Computed values

Compound  Space group  Method  Remark  First-shell ⟨d⟩ at the Sc site [Å]
gallium scandium oxide (GaScO3)  No. 8  PBEsol  doubtful: the result may have an error that comes from the set-up or the analysis  2.075
ScBN2  No. 8  PBE+D3(BJ)  -  2.159
gallium scandium oxide (GaSc3O6)  No. 8  PBE  -  2.098
Sc4PtZn intermetallic  No. 12  LDA  -  3.133
scandium aluminum oxide (Sc3AlO6)  No. 8  PBEsol  -  2.074
InSc3O6  Pm  r2SCAN  -  2.146